Calculated properties

vapor-phase elimination of atomic H from CH4 to give CH3 / ωB97M-V//ωB97X-D3(BJ) (remark: not checked against measurements) / BDE(0 K) 4.46 eV
gas-phase dissociation SiH2(OEt) → SiH(OEt) + H / ωB97M-V//ωB97X-D3(BJ) (remark: not checked against measurements) / BDE(0 K) 2.17 eV
gas-phase dissociation Ir(thd)(CO)2 → Ir(thd)(CO) + CO, thd: 2,2,6,6-tetramethyl-3,5-heptanedionato / PBE0-D3(BJ)//ωB97X-D3(BJ) (remark: not checked against measurements) / BDE(0 K) 3.12 eV
gas-phase dissociation SnCl4(py) → SnCl3(py) + Cl, py: pyridine / B2GP-PLYP-D3(BJ)//ωB97X-D3(BJ) (remark: not checked against measurements) / BDE(0 K) 3.31 eV
gas-phase dissociation SnEt2 → SnEt + C2H5 / PBE0-D3(BJ)//ωB97X-D3(BJ) (remark: not checked against measurements) / BDE(0 K) 2.07 eV
the gas-phase dissociation InCl(NH2)2 → InCl(NH2) + NH2 / ωB97M-V//ωB97X-D3(BJ) (remark: not checked against measurements) / BDE(0 K) 3.02 eV
the gas-phase dissociation CF3Br → CF3 + Br / PBE0-D3(BJ)//ωB97X-D3(BJ) (remark: not checked against measurements) / BDE(0 K) 2.91 eV
the gas-phase dissociation InH3(NMe3) → InH3 + NMe3 / ωB97M-V//ωB97X-D3(BJ) (remark: not checked against measurements) / BDE(0 K) 0.92 eV
the gas-phase dissociation BHMe → BMe + H / r2SCAN-D4//ωB97X-D3(BJ) (remark: not checked against measurements) / BDE(0 K) 3.48 eV
dissociation of gaseous RuI(CO)4 into RuI(CO)3 and CO / B2GP-PLYP-D3(BJ)//ωB97X-D3(BJ) (remark: not checked against measurements) / BDE(0 K) 1.31 eV
gas-phase dissociation VCl3(OEt) → VCl3 + OEt / ωB97M-V//ωB97X-D3(BJ) (remark: not checked against measurements; a structure keeps a stray imaginary mode) / BDE(0 K) 3.08 eV
vapor-phase elimination of atomic Cl from SiCl3 to give SiCl2 / ωB97M-V//ωB97X-D3(BJ) (remark: not checked against measurements) / BDE(0 K) 2.70 eV
gas-phase dissociation CoCp(C2H4)2 → CoCp(C2H4) + C2H4 / PBE0-D3(BJ)//ωB97X-D3(BJ) (remark: not checked against measurements; the double hybrid and the other functionals disagree) / BDE(0 K) 0.48 eV
gas-phase dissociation SnEtCl3 → SnEtCl2 + Cl / PBE0-D3(BJ)//ωB97X-D3(BJ) (remark: not checked against measurements) / BDE(0 K) 3.68 eV
gas-phase dissociation SiCl3(NEtMe) → SiCl3 + NEtMe / B2GP-PLYP-D3(BJ)//ωB97X-D3(BJ) (remark: not checked against measurements) / BDE(0 K) 4.15 eV
vapor-phase elimination of atomic O from TeO2 to give TeO / ωB97M-V//ωB97X-D3(BJ) (remark: not checked against measurements) / BDE(0 K) 3.57 eV
vapor-phase elimination of atomic H from BHFCl to give BFCl / ωB97M-V//ωB97X-D3(BJ) (remark: not checked against measurements) / BDE(0 K) 4.57 eV
gas-phase dissociation tBuBr → tBu + Br, parent molecule: tert-butyl bromide / B2GP-PLYP-D3(BJ)//ωB97X-D3(BJ) (remark: not checked against measurements) / BDE(0 K) 2.89 eV
vapor-phase elimination of atomic H from SnHBr3 to give SnBr3 / ωB97M-V//ωB97X-D3(BJ) (remark: not checked against measurements) / BDE(0 K) 2.83 eV
the gas-phase dissociation GeCl2(NMe2)2 → GeCl2(NMe2) + NMe2 / B2GP-PLYP-D3(BJ)//ωB97X-D3(BJ) (remark: not checked against measurements) / BDE(0 K) 3.07 eV
gas-phase dissociation BCl(NMe2) → B(NMe2) + Cl / CCSD(T)//ωB97X-D3(BJ) (remark: not checked against measurements) / BDE(0 K) 3.64 eV
gas-phase dissociation YCp2 → YCp + Cp / B2GP-PLYP-D3(BJ)//ωB97X-D3(BJ) (remark: not checked against measurements; a ground state's spin is unsure) / BDE(0 K) 4.26 eV
the gas-phase dissociation In(iPr)3 → In(iPr)2 + iPr / PBE0-D3(BJ)//ωB97X-D3(BJ) (remark: not checked against measurements) / BDE(0 K) 2.04 eV
the gas-phase dissociation CFCl2Br → CCl2Br + F / CCSD(T)//ωB97X-D3(BJ) (remark: not checked against measurements) / BDE(0 K) 4.47 eV
the gas-phase dissociation SeOF3 → SeF3 + O / CCSD(T)//ωB97X-D3(BJ) (remark: not checked against measurements) / BDE(0 K) 2.70 eV
the gas-phase dissociation TiOCl2 → TiCl2 + O / PBE0-D3(BJ)//ωB97X-D3(BJ) (remark: not checked against measurements) / BDE(0 K) 6.31 eV
vapor-phase elimination of atomic I from FeI(CO)3 to give Fe(CO)3 / B2GP-PLYP-D3(BJ)//ωB97X-D3(BJ) (remark: not checked against measurements; a ground state's spin is unsure; spin-contaminated) / BDE(0 K) 2.61 eV
vapor-phase elimination of atomic Br from SeOBr2 to give SeOBr / r2SCAN-D4//ωB97X-D3(BJ) (remark: not checked against measurements) / BDE(0 K) 1.80 eV
vapor-phase elimination of atomic O from PtO(OH) to give Pt(OH) / ωB97M-V//ωB97X-D3(BJ) (remark: not checked against measurements) / BDE(0 K) 4.11 eV
dissociation of gaseous AlCl2(OH) into AlCl2 and OH / r2SCAN-D4//ωB97X-D3(BJ) (remark: not checked against measurements) / BDE(0 K) 5.22 eV
vapor-phase elimination of atomic O from FeOBr to give FeBr / PBE0-D3(BJ)//ωB97X-D3(BJ) (remark: not checked against measurements; a ground state's spin is unsure) / BDE(0 K) 4.47 eV
vapor-phase elimination of atomic I from CI4 to give CI3 / PBE0-D3(BJ)//ωB97X-D3(BJ) (remark: not checked against measurements) / BDE(0 K) 1.50 eV